Calculated properties

r2SCAN ΔSCF on r2SCAN+rVV10 geometries run on Si(100)-(2×1), with one Cl on each dimer atom finished: Si 2p3/2 core ionization energy at an interior site around 6 Å deep (from the vacuum level, calibrated to one experimental peak) = 104.93 eV
HSE06 ΔSCF on r2SCAN+rVV10 geometries run on dried amorphous SiO2, with strained, exposed Si and 1.4 free OH per nm², surface Si atom (bonded to 4 O, and to P of the adsorbate; 1.5 Å below the adsorbate-free surface's top heavy atom) beside intact adsorbed PH3, coverage 0.69 per nm² (remark: its lab check passed, but had no case like this; one small patch, and a learned potential made the glass; the surface is metastable, as it has a lower form) finished: Si 2p3/2 BE (vs. E_vac of the adsorbate-free surface, one-point calibration to experiment) = 109.36 eV, silicon 2p3/2 core-electron binding energy shift (ΔCEBE) from the same level in the substrate = 0.51 eV